Calculated properties

compound, symmetry, system, method, remark, result
AuNaO2, "C2/m, #12", -, r²SCAN, doubtful: it includes the strain energy of another functional's geometry, formation energy from the elements -0.93 eV atom⁻¹
InV2, "I4/mmm, #139", +3% axial strain in the [001] direction, PBEsol+DMFT, -, maximum long-time d-shell magnetic moment in the paramagnetic phase 0.305 μ_B; instantaneous d-shell moment (maximum over sites) 1.939 μ_B; m*/m_band 1.384
TiSSe, "Pmn21, #31", -, vdW-DF3-opt2, -, average DOS within approximately ±0.4 eV of the Fermi level 0.301 states/eV per atom
Sn2GeSi, "Pmm2, #25", -, GGA-PBEsol, -, transverse elastic wave velocity in the polycrystal 2.486 km s⁻¹; elastic Debye temperature θ_D 272.2 K
Li6Cl2I3Br, P1, -, r²SCAN, -, crystal density 2.933 g cm⁻³; nearest-neighbor distance averaged over all atoms 2.490 Å; lattice constant a 7.295 Å; lattice parameter b 7.302 Å; c-axis length 7.383 Å; mean nearest-neighbour (NN) distance of iodine for a coordination number of 4 2.758 Å
Mg4MnSe2Te3, Imm2, -, TASK, not the ground state, net magnetization 0.50 Bohr magnetons per atom
In2GaSbAs2, I-4m2, -, HSE, -, calculated minimum direct energy gap 0.243 eV
CuLaY2, "P4mm, #99", -, DFT-LDA, -, average DOS within approximately ±0.2 eV of the Fermi level 1.419 states/eV per atom; average v_F 2.783 10⁵ m/s